interstitial H in amorphous InGaZnO4, 168-atom sample no. 5 by r²SCAN (remark: a learned potential made the glass; not checked against measurements; the RPA puts such levels lower in energy) → energy below the CB edge at which the formation energies of the most stable +1 site and the most stable -1 site cross (hydride only for charge -1) -0.89 eV, (+1/-1) charge transition level below the conduction band minimum, between the most stable site of each charge state -0.49 eV